With ωB97M-V//ωB97X-D3(BJ), we obtain for the gas-phase dissociation RuCp(CO)2 → Ru(CO)2 + Cp (remark: not checked against measurements) a 0 K bond dissociation energy of 4.16 eV.